Simulation summary

[PBE] chalcopyrite InCuS2(110) slab, 3.9 Å thick layer: electron affinity = 4.06 eV; vs measured: InCuS2 (chalcopyrite, I-42d): electron affinity 4.04 eV
[r2SCAN+rVV10] Sb2Te3 in R-3m, sheet, 1 layer: electron affinity = 4.08 eV
[PBEsol] ZnGePAs(11-20) slab in R3m, 7.8 Å thick layer: electron affinity = 4.71 eV
[HSEsol] ScAsSeTe2, nanosheet (remark: doubtful): electron affinity = 5.37 eV
[PBE+D3(BJ)] TeSeO6 in C2, nanosheet, 1L nanosheet: electron affinity = 6.73 eV
[SCAN] PbBr2, nanosheet: electron affinity = 4.27 eV
[PBE] Pt3Mg2O8(0001) slab in R-3m, 9.7 Å thick layer: electron affinity = 5.48 eV
[PBE] SiGe(010) slab in Cm, H-terminated 7.9 Å slab: electron affinity = 3.46 eV
[revTPSS] hexagonal Na3Sb in P63/mmc, (10-11) surface, 8.3 Å film: electron affinity = 2.23 eV; vs measured: Na3Sb (P63/mmc): electron affinity 2.1 eV
[HSE06@PBE] Ga2PAs in P3m1, (11-20) surface, 5.9 Å film: electron affinity = 4.29 eV
[LDA] SnGeSe2 in Pmc21, nanosheet, 2L (remark: doubtful): electron affinity = 4.29 eV
[PBE0@PBE] InBiSe3 in R3m, nanosheet, 2L (remark: doubtful): electron affinity = 4.12 eV
[r2SCAN+D3(BJ)] tetragonal ZrOS in P4/nmm, (100) surface, 19.9 Å film: electron affinity = 4.65 eV
[PBE+D3(BJ)] ZrHfS4 in C2/m, nanosheet, 1L nanosheet: electron affinity = 5.27 eV
[HSE06@PBE] BiSbSe2Te, neutral missing selenium atom (next to 2 Bi and 1 Sb) in a sheet, 20 atoms per supercell: electron affinity = 4.38 eV
[PBE+D4] MgO(001) slab in Fm-3m, 17.0 Å thick layer: electron affinity = 1.42 eV; vs measured: MgO (Fm-3m): electron affinity 1 eV
[LAK] KSbS2(001) slab in C2/c, 8.8 Å thick layer: electron affinity = 3.08 eV
[HSE06] SnZrS4 in P2/m, nanosheet, 1L nanosheet: electron affinity = 6.03 eV
[PBE] rock salt BaSe(110) slab, 14.1 Å thick layer: electron affinity = 2.19 eV; vs measured: BaSe (cubic, Fm-3m): electron affinity 0.95 eV (298 K)
[LDA] CdCl2 in R-3m, nanosheet, 2L: electron affinity = 4.83 eV
[vdW-DF] GaInS2 in R3m, nanosheet, 3L (remark: doubtful): electron affinity = 4.91 eV
[PBEsol] ZnMgTe2(11-20) slab in P3m1, 6.6 Å thick layer: electron affinity = 3.41 eV
[HSE06@PBE] ZnMgO2(11-20) slab in P3m1, 9.9 Å thick layer: electron affinity = 3.51 eV
[HSE03] Ge2STe in Cm, (010) surface, 6.0 Å film: electron affinity = 4.11 eV